## WTi4 (C2/m)
r2SCAN+SOC results
E$_f$: 0.0 eV/atom